| compound | space group | theory | remark | energy of mixing from In3Ga5C6 and Tl5In3C6 in the Pm structure [meV/atom] |
|---|---|---|---|---|
| Tl3In3Ga2C6 | Pm | PET-MAD-S 1.6 (machine-learned potential) | doubtful: the cell and its end members may not have kept one structure | 48.27 |
| Tl4In3GaC6 | Pm | PBEsol | doubtful: the cell and its end members may not have kept one structure | 23.20 |